r²SCAN+rVV10 with HSE06 band edges gives a TiN(100) (Fm-3m)/Ba₄Sb₂O(001) (I4/mmm) Schottky contact (remark: this method failed a lab check: a barrier's change between two metals on one substrate) an electron Schottky barrier of -0.161 eV and a hole Schottky barrier of 1.12 eV.
r²SCAN+rVV10 with HSE06 band edges gives P21/m TaSe3(10-2) on R-3m NaInSe2(11-20), fit 2 (remark: this method failed a lab check: a barrier's change between two metals on one substrate) an electron Schottky barrier of 1.06 eV and a hole Schottky barrier of 0.724 eV.
r²SCAN+rVV10 with HSE06 band edges predicts that a TiN(100) (Fm-3m)/ScPtSb(100) (F-43m) Schottky contact (remark: this method failed a lab check: a barrier's change between two metals on one substrate) has an electron Schottky barrier of 0.807 eV and a hole Schottky barrier of -0.0304 eV.
r²SCAN+rVV10 with HSE06 band edges gives a Pt(100) (Fm-3m)/BiOI(001) (P4/nmm) Schottky contact (remark: this method failed a lab check: a barrier's change between two metals on one substrate) an electron Schottky barrier of -0.296 eV and a hole Schottky barrier of 2.31 eV.
r²SCAN+rVV10 with HSE06 band edges predicts that P4/nmm ZrSiS(001) on P63/mmc BN(0001) (remark: this method failed a lab check: a barrier's change between two metals on one substrate) has an electron Schottky barrier of 3.55 eV and a hole Schottky barrier of 1.97 eV.
r²SCAN+rVV10 with HSE06 band edges predicts that an Ag(110) (Fm-3m)/InN(11-20) (P6₃mc) Schottky contact (remark: this method failed a lab check: a barrier's change between two metals on one substrate) has an electron Schottky barrier of -0.488 eV and a hole Schottky barrier of 1.17 eV.
r²SCAN+rVV10 with HSE06 band edges gives Si-terminated La₂SiO₅(010) covered by Cu(001) an electron Schottky barrier of 2.18 eV.
r²SCAN+rVV10 with HSE06 band edges predicts that P63/mmc Mo2GaC(0001) on P-3m1 CaZn2As2(0001) (remark: this method failed a lab check: a barrier's change between two metals on one substrate) has an electron Schottky barrier of 0.476 eV and a hole Schottky barrier of 0.738 eV.
r²SCAN+rVV10 with HSE06 band edges gives P-6m2 MoP(10-11) on I41/amd HfSiO4(100) (remark: this method failed a lab check: a barrier's change between two metals on one substrate) an electron Schottky barrier of 2.76 eV and a hole Schottky barrier of 4.53 eV.
r²SCAN+rVV10 with HSE06 band edges gives a Cu(111) (Fm-3m)/Sr₄P₂O(101) (I4/mmm) Schottky contact, coincidence cell 3 (remark: this method failed a lab check: a barrier's change between two metals on one substrate) an electron Schottky barrier of 0.845 eV and a hole Schottky barrier of 1.06 eV.
r²SCAN+rVV10 with HSE06 band edges predicts that Fm-3m TaN(100) on R-3m SrZrN2(10-14) (remark: this method failed a lab check: a barrier's change between two metals on one substrate) has an electron Schottky barrier of -0.280 eV and a hole Schottky barrier of 1.43 eV.
r²SCAN+rVV10 with HSE06 band edges predicts that Fm-3m HoS(100) on P-4m2 AlGaAs2(100) [zincblende (110)] (remark: this method failed a lab check: a barrier's change between two metals on one substrate; 4f levels left out) has an electron Schottky barrier of 1.29 eV and a hole Schottky barrier of 0.459 eV.
r²SCAN+rVV10 with HSE06 band edges gives YOF(0001) covered by Ta(110) an electron Schottky barrier of 2.59 eV.
r²SCAN with HSE06 band edges predicts that V₃Ge deposited on Si(111) has an electron Schottky barrier of 0.451 eV and a hole Schottky barrier of 0.668 eV.
r²SCAN+rVV10 with HSE06 band edges gives C2/m Pt3Si(11-1) on P3121 GaAsO4(0001) (remark: this method failed a lab check: a barrier's change between two metals on one substrate) an electron Schottky barrier of 0.830 eV and a hole Schottky barrier of 4.48 eV.
r²SCAN+rVV10 with HSE06 band edges predicts that 1L-BiOBr on a NbC(100) electrode (remark: this method failed a lab check: a barrier's change between two contacts, against spectra) has an electron Schottky barrier of -0.539 eV and a hole Schottky barrier of 3.65 eV.